Within HISS, Zn2SnSiAs4 (I-42m) (at 1.5 GPa) is found to have a theoretical E_g^dir of 1.248 eV.